LuAgS2 [I41/amd], +1.6% biaxial strain in the (100) plane
functional: r2SCAN
directional harmonic mean hole mass ⟨1/mh*⟩⁻¹: 0.571 m₀
energy relative to the unstrained structure: 3.077 meV/atom
⟨σ∥⟩ (tension positive): 1.533 GPa

ordered OsGe₀.₂₅Si₀.₇₅ [R3, no. 146], +3% biaxial strain in (11-20), no Poisson relaxation
functional: LDA
remark: doubtful: the gap is so narrow that the bands may be inverted
electron effective mass m*: 1.48 m₀

Sn₆CuPd₅ [P-3m1, no. 164]
functional: PBEsol
D_calc: 9.284 g/cm³
nearest-neighbor distance averaged over all atoms: 2.694 angstrom
lattice constant a: 4.060 angstrom
lattice parameter c: 16.39 angstrom
mean bond length between the Pd site and its 8 nearest neighbours: 2.727 angstrom

Ga₃Sb₂As [Imm2, no. 44]
functional: PET-OMat-S (machine-learned potential)
cell volume per atom: 27.8 Å^3/atom

TiZrHf₂O₈ [P-42m, no. 111], ε_biax = -1.5% in the (001) plane
functional: PBEsol
lattice constant a: 4.962 angstrom
lattice parameter c: 5.102 angstrom
D_calc: 8.249 g/cm³
nearest-neighbor distance averaged over all atoms: 1.977 angstrom
minimum distance from Zr to its nearest neighbors: 2.118 angstrom
longest Zr–neighbour distance in the first coordination sphere: 2.254 angstrom

CrLi₂Se₂ [P-4m2, no. 115]
functional: MACE-MPA-0 (machine-learned potential)
enthalpy of formation: -0.79 eV per atom

beta-NaFeO2-type ZnGeN₂
functional: PBEsol
structural energy difference relative to the P21/c form: -78.39 meV/atom

ordered Hg₀.₅Zn₀.₅Te [P3m1, no. 156], +1% [0001] uniaxial strain
functional: LDA
energy relative to the unstrained structure: 0.635 meV/atom
uniaxial stress (tension positive): 0.760 GPa

Sc4InN5 [Immm], +1.6% biaxial strain in the (010) plane
functional: LDA
cell volume per atom: 11.5 Å^3/atom

Ge₅Sn [I-4m2, no. 119], +0.75% [001] uniaxial strain
functional: CHGNet 0.3.0 (machine-learned potential)
remark: doubtful: it relaxed to a cell whose proportions differ from the given one's by over 8%
cell volume per atom: 25.9 Å^3/atom

Re3Mn3In2C2 [Pmmm]
functional: WC
remark: not the ground state
density of states N(E) averaged over approximately EF ± 0.2 eV: 0.831 states/eV per atom
spin polarisation in the vicinity of the Fermi level: -0.23 %
largest local spin magnetic moment μ_spin: 2.521 μB

Ru₂Hf₃ [P6₃/m, no. 176]
functional: r2SCAN
cell volume per atom: 19.6 Å^3/atom

GaP [R-3m]
functional: CHGNet 0.3.0 (machine-learned potential)
C44: 12.78 GPa
Poisson's ratio νH in the Hill approximation: 0.372
empirically estimated Vickers hardness: 2.490 GPa
polycrystalline longitudinal elastic wave velocity vl: 4.504 km s⁻¹
shear sound speed (polycrystalline): 2.035 km s⁻¹
Debye temperature ΘD from the average sound velocity: 247.7 K
measured: GaP (F-43m): Poisson's ratio = 0.31 (single crystal), longitudinal speed of sound = 6.3 km/s, transverse speed of sound = 3.75 km/s; GaP (sphalerite, F-43m): Vickers hardness = 940 kgf/mm² (50 g load, square pyramid); GaP (zincblende, F-43m): Debye temperature = 445 K

GeSi₅C₆ [P3m1, no. 156], -1.5% [11-20] uniaxial strain
functional: GLLB-SC
calculated band-gap energy: 2.69 eV

MnFeNi2 [I-4m2]
functional: MEAM (force field)
cell volume per atom: 11.6 Å^3/atom

NbN [P6₃mc, no. 186]
functional: PBE
enthalpy of formation: -0.99 eV per atom
measured: NbN (phase not stated): formation enthalpy = -59 kcal/mol, or -1.28 eV/atom (298 K)